At the r2SCAN+U level, CoIn(BO<sub>3</sub>)<sub>2</sub> [R-3] shows an effective LO phonon energy ħω_LO of 68 meV.
According to r2SCAN meta-GGA, AgInS<sub>2</sub> [R-3m] has an orientation-averaged linear CTE (100 K) of 16.7 ppm/K, an orientation-averaged linear CTE (200 K) of 20.0 ppm/K, an orientation-averaged linear CTE (300 K) of 21.0 ppm/K, an orientation-averaged linear CTE (400 K) of 21.0 ppm/K and an orientation-averaged linear CTE (500 K) of 22.0 ppm/K.
According to r2SCAN+rVV10, ZnIn<sub>2</sub>Se<sub>4</sub> [P-42m] has a 298 K rms displacement ⟨u_c²⟩^(1/2) of zinc atoms of 0.117 Å, a root-mean-square displacement of zinc perpendicular to the c axis at 298 K of 0.129 Å, a 298 K rms displacement ⟨u_c²⟩^(1/2) of indium atoms of 0.119 Å, a root-mean-square displacement of indium perpendicular to the c axis at 298 K of 0.111 Å, a 298 K rms displacement ⟨u_c²⟩^(1/2) of selenium atoms of 0.110 Å and a root-mean-square displacement of selenium perpendicular to the c axis at 298 K of 0.115 Å.
According to PBEsol+U, Nb<sub>3</sub>O<sub>5</sub> [Cc] has a maximum longitudinal piezoelectric stress coefficient of 0.79 C/m², a largest longitudinal piezoelectric modulus d of 6.2 pC/N, a max. shear d coefficient of 13.0 pC/N, a hydrostatic charge coefficient d<sub>h</sub> (absolute value) of 2.1 pC/N, a longitudinal piezoelectric g constant maximised over direction of 46.0 mV m/N and a maximum k_t² of 1.4 %.
At the r2SCAN meta-GGA level, thortveitite-type Ca<sub>2</sub>As<sub>2</sub>O<sub>7</sub> shows an average electronic contribution to the dielectric constant of 2.89.
According to HSE06 + spin-orbit coupling, electrons in Ba6Sc2W3O18 [R-3m] has a (PF/τ)_max (300 K) of 20 ×10¹⁰ W/(m K² s), a (PF/τ)_max (600 K) of 24 ×10¹⁰ W/(m K² s) and a (PF/τ)_max (900 K) of 25 ×10¹⁰ W/(m K² s).
At the r2SCAN meta-GGA level, AlAs shows an orientation-averaged linear CTE (1000 K) of 5.5 ppm/K and an orientation-averaged linear CTE (1300 K) of 5.6 ppm/K.
According to r2SCAN meta-GGA, Na<sub>3</sub>Sr<sub>2</sub>TaO<sub>6</sub> [C2/m] has a Ta rms displacement from equilibrium along a, ⟨u_a²⟩^(1/2), at 298 K of 0.061 Å, an rms displacement of Ta along the b axis at 298 K of 0.063 Å, a 298 K rms displacement ⟨u_c²⟩^(1/2) of tantalum atoms of 0.071 Å, an O rms displacement from equilibrium along a, ⟨u_a²⟩^(1/2), at 298 K of 0.082 Å, an rms displacement of O along the b axis at 298 K of 0.084 Å and a 298 K rms displacement ⟨u_c²⟩^(1/2) of oxygen atoms of 0.086 Å.